Computed values

An O atom (bonded to 1 In and 2 Ga; 3.45 Å from the defect) at an O vacancy (charge +2; the missing O was bonded to 3 In and 1 Ga; nearest metals In at 2.3 Å, In at 2.4 Å, Ga at 2.4 Å, In at 2.5 Å and Ga at 3.7 Å) in amorphous oxide with a metal composition of In:Ga:Zn = 3:2:1 was studied in DFT-r2SCAN (remark: such values missed their lab check; a learned potential made the glass; the sign means little, as η is near 1), where its electric quadrupole coupling constant C_Q of the O-17 nucleus equals 3.92 MHz and its quadrupolar asymmetry equals 0.90. Within HSE06 on r2SCAN geometries, an O atom (bonded to 3 Ga; 3.25 Å from the defect) at an O vacancy (charge 0; the missing O was bonded to 1 In and 2 Ga; nearest metals Ga at 1.4 Å, In at 2.0 Å, Ga at 2.7 Å, Ga at 2.9 Å and Ga at 3.3 Å) in amorphous ternary oxide containing indium and gallium in a mole ratio of 1 to 5 (remark: such values missed their lab check; a learned potential made the glass) is found to have an electric quadrupole coupling constant C_Q of the O-17 nucleus of 6.17 MHz. Within HSE06 on r2SCAN geometries, an O atom (bonded to 1 Ga and 3 Zn; 3.72 Å from the defect) at interstitial H (charge +1; as a hydroxyl; nearest metals Ga at 2.4 Å, Ga at 2.4 Å, Ga at 2.6 Å, Ga at 2.9 Å and Ga at 2.9 Å) in amorphous Ga-Zn oxide (Ga:Zn = 2:1) (remark: such values missed their lab check; a learned potential made the glass; includes a lasting rearrangement of the glass) is found to have an electric quadrupole coupling constant C_Q of the O-17 nucleus of -1.82 MHz. An O atom (bonded to 3 Ga; to 4 Ga without the defect; 1.37 Å from the defect) at an O vacancy with one H 3.9 Å away (charge +1; as H on metal; the missing O was bonded to 3 Ga; the metals nearest to the vacant site are Ga at 1.8 Å, Ga at 2.1 Å, Ga at 2.4 Å, Ga at 2.9 Å and Ga at 3.2 Å) in amorphous ternary oxide containing gallium and zinc in a mole ratio of 5 to 1 was studied in HSE06 on r2SCAN geometries (remark: such values missed their lab check; a learned potential made the glass), where its electric quadrupole coupling constant C_Q of the O-17 nucleus equals 5.37 MHz. An O atom (bonded to 1 In and 2 Ga; 3.86 Å from the defect) at interstitial H (charge -1; as H on metal; nearest metals In at 1.8 Å, In at 1.8 Å, Ga at 3.0 Å, Ga at 3.1 Å and In at 3.3 Å) in amorphous ternary oxide containing indium and gallium in a mole ratio of 2 to 1 was studied in DFT-r2SCAN (remark: such values missed their lab check; a learned potential made the glass; usually not the lowest form at this charge), where its electric quadrupole coupling constant C_Q of the O-17 nucleus equals 3.07 MHz and its quadrupolar asymmetry equals 0.84. Within HSE06 on r2SCAN geometries, an O atom (bonded to 2 Ga and 1 Zn at 1.85 to 2.01 Å) in amorphous ternary oxide containing gallium and zinc in a mole ratio of 1 to 1 (undefected host, quenched structure no. 7) (remark: such values missed their lab check; a learned potential made the glass; the sign means little, as η is near 1) is found to have an electric quadrupole coupling constant C_Q of the O-17 nucleus of 4.79 MHz. Within HSE06 on r2SCAN geometries, an O atom (bonded to 1 In, 1 Ga and 2 Zn; 3.03 Å from the defect) at an O vacancy with one H 3.7 Å away (charge +1; as H on metal; the missing O was bonded to 3 In and 2 Zn; the metals nearest to the vacant site are Zn at 2.2 Å, In at 2.2 Å, In at 2.3 Å, In at 2.5 Å and Zn at 2.5 Å) in amorphous oxide with a metal composition of In:Ga:Zn = 2:1:3 (remark: such values missed their lab check; a learned potential made the glass) is found to have an electric quadrupole coupling constant C_Q of the O-17 nucleus of 4.94 MHz. Within HSE06 on r2SCAN geometries, an O atom (bonded to 1 In and 2 Ga; 2.70 Å from the defect) at an O vacancy holding two H (charge +2; as one H on metal and a hydroxyl; the missing O was bonded to 3 Ga and 1 Zn; nearest metals Ga at 1.8 Å, Ga at 2.0 Å, Ga at 2.4 Å, Zn at 2.7 Å and Ga at 3.5 Å) in amorphous oxide with a metal composition of In:Ga:Zn = 1:4:1 (remark: such values missed their lab check; a learned potential made the glass) is found to have an electric quadrupole coupling constant C_Q of the O-17 nucleus of 5.56 MHz.